PET-OMat-S (machine-learned potential) run on HfTi7Si8 in Pm finished: shear modulus (Hill average) = 91.88 GPa, Young's modulus (Hill average) = 227.7 GPa, Poisson's ratio (Hill average) = 0.239, longitudinal speed of sound in a polycrystal = 7.303 km/s, transverse speed of sound in a polycrystal = 4.277 km/s, elastic Debye temperature = 569.3 K